| Formula | Space group | System | Functional | Result |
|---|---|---|---|---|
| RuB₂ | Pmmn, No. 59 | magnesium incorporated on the ruthenium sublattice (Mg(Ru)), 1 in 8 | DFT (r2SCAN) | lattice constant a 2.848 Å; lattice constant b 4.651 Å; lattice constant c 4.083 Å; mean distance from the doped site to its 8 nearest neighbours 2.279 Å; change in volume per atom 0.584 % |
| MgIrZn | I4mm, No. 107 | (110) facet, 4.4 Å film | hybrid DFT (HSE06) | work function 3.89 eV |
| Ta₂CrSe₆ | C2/m, No. 12 | - | DFT-LDA | theoretical band gap 0.00 eV |
| ordered Cd₀.₅Zn₀.₅O | Cmmm, No. 65 | neutral oxygen vacancy (V(O)) (next to 2 Cd and 2 Zn), 32-atom cell | DFT-LDA | theoretical widest gap near the Fermi level 1.106 eV; theoretical gap between filled and empty levels 1.106 eV |
| Ti₃Pd₂Al₂ | R3̄m, No. 166 | neutral aluminum vacancy (V(Al)), 28-atom cell, from the pure elements | PET-OMat-S (machine-learned potential) | formation energy 2.52 eV |
| Mg2GeO4 | Fd-3m | Si substituting for O, 1 in 32 | WC | net spin moment of the cell 2 μB; largest spin moment on one atom 1.128 μB |
| Sc₂RuPd | P4/mmm, No. 123 | (110) facet, 9.1 Å film | r2SCAN+SOC | density of states within about 0.2 eV of the Fermi level 0.624 states/eV per atom |
| Zr4CoAg | P4/mcc | Nb substituting for Zr, 1 in 16 | hybrid DFT (HSE06) | substitution energy 0.32 eV |